{"compound": "ScTi2Zr3", "space_group": "P-62m, #189", "method": "DFT-r2SCAN", "N(EF) [per eV per atom]": 0.70}
{"compound": "K2B12F12·4H2O", "space_group": "P-1", "method": "r²SCAN with spin–orbit coupling", "hole-band spin splitting [meV]": 0.00, "linear-in-k valence-band spin-splitting parameter [eV Å]": 0.00, "spin splitting ΔCB [meV]": 0.00, "spin-splitting parameter α of the conduction band [eV Å]": 0.00}
{"compound": "AuCNi3", "space_group": "Pm-3m, #221", "method": "DFT-r2SCAN", "n(Ni 3d) per atom summed over filled states": 8.7, "normalized first moment of the occupied Ni 3d projected density of states about EF [eV]": -1.84, "n(Au 5d) per atom summed over filled states": 9.7, "normalized first moment of the occupied Au 5d projected density of states about EF [eV]": -4.30, "n(C 2p) per atom summed over filled states": 3.5, "normalized first moment of the occupied C 2p projected density of states about EF [eV]": -5.42}
{"compound": "NiU6", "space_group": "I4/mcm, #140", "method": "DFT-r2SCAN", "U 6d projected DOS at the Fermi level (states/eV per U atom)": 0.32, "U 5f projected DOS at the Fermi level (states/eV per U atom)": 1.59, "Ni 3d projected DOS at the Fermi level (states/eV per Ni atom)": 0.39}